Task: estimate the DFT (r2SCAN) result for Hf on Zr's site in ZrN (Fm-3m) (rich limits set by the pure elements or spontaneous vacancies, ignoring other compounds) (remark: not checked against measurements).
Answer: solution energy of Hf under Zr-rich conditions, relative to bulk Hf -0.32 eV and solution energy of Hf under N-rich conditions, relative to bulk Hf -2.54 eV